Simulation summary

wurtzite AlN (space group P6_3mc, No. 186), S_N–V_Al complex, charge -1, spin 1/2, about C1 symmetry, nucleus: Al with 4 N at 1.87 to 1.89 Å, 1.87 Å from the atom with the most spin
functional: PBEsol on HSE06 geometries
²⁷Al nuclear quadrupole coupling constant (NQCC): 2.92 MHz
N↑ − N↓ in the atom's Voronoi cell: 0.001 electrons

sapphire (Al2O3), S_O, charge +1, spin 1/2, about C2 symmetry, nucleus: Al with 5 O at 1.77 to 2.06 Å and 1 S at 2.13 Å, 2.13 Å from the atom with the most spin, mean of 2 alike
functional: DD-PBE0 on HSE06 geometries
remark: this charge is never the stable one
²⁷Al nuclear quadrupole coupling constant (NQCC): -10.0 MHz
N↑ − N↓ in the atom's Voronoi cell: -0.003 electrons